r2SCAN run on GdBiO3 (Cm), neutral gadolinium-site vacancy, 30-atom cell finished: total magnetic moment per cell = 36 μB, highest spin moment of any atom = 6.922 μB
PET-OMat-S (machine-learned potential) run on TiNbVSn (F-43m), neutral Nb-on-Ti antisite, 32-atom cell, from the pure elements finished: defect formation enthalpy ΔHf = 0.78 eV
HSE06 run on Ba4Rh2AuZn(11-20) (P-6m2), 11.3 Å film finished: vacuum work function = 2.52 eV
HSE06 run on Cd4SSe3 (C2/m) finished: calculated bandgap = 0.40 eV
r2SCAN+rVV10 run on RuBr3 (ruthenium tribromide) (P6_3/mcm), neutral bromine-site vacancy, 24-atom cell finished: mean outward displacement of first-shell atoms from the defect site = 0.092 Å, largest atomic shift in the host crystal = 0.172 Å
r2SCAN run on half-Heusler DyPdBi (remark: doubtful: the cells may be in different spin or electronic states, so their differences needn't come from the stated change) finished: mean density of states in a window of roughly ±0.4 eV centred on EF = 1.464 states/eV per atom, highest spin moment of any atom = 4.711 μB
r2SCAN+D3(BJ)-ATM+SOC run on HfZrAg (I4mm), (100) surface, 4.8 Å film finished: mean density of states in a window of roughly ±0.2 eV centred on EF = 1.177 states/eV per atom
PBEsol run on Ba2YZrO6 (C2/m), substitutional chlorine on the oxygen site (5-fold site), 1 in 18 finished: substitution energy = -0.24 eV
PBEsol run on CuMnSeTe (Cm) finished: a-axis lattice constant = 6.965 Å, lattice parameter b = 4.073 Å, unit-cell parameter c = 7.035 Å
r2SCAN+D3(BJ) run on Sc2S3 (discandium trisulfide) (P-3m1), 2D sheet, 3 layers finished: cleaving energy = 0.31 J/m2
LDA run on Mo2SeS3 (Pm), 2D sheet, 3 layers (remark: doubtful) finished: electron affinity = 5.11 eV
PBEsol run on L12 CrPt3, substitutional cobalt on the chromium site, 1 in 8 (remark: doubtful) finished: total magnetic moment per cell = 20.91 μB
PBEsol+U run on VAlF5(001) (Immm), 11.3 Å film finished: valence band maximum below the vacuum level = 6.83 eV
r2SCAN run on WReS4 (Pmmn) finished: calculated bandgap = 0.00 eV
PET-MAD-S 1.6 (machine-learned potential) run on BaZnAl3 (I4mm), neutral Zn vacancy, 45-atom cell, from the pure elements finished: defect formation enthalpy ΔHf = 1.42 eV
SG4 run on RbKAg2Te2(11-20) (P-3m1), 7.1 Å film finished: valence band maximum below the vacuum level = 4.31 eV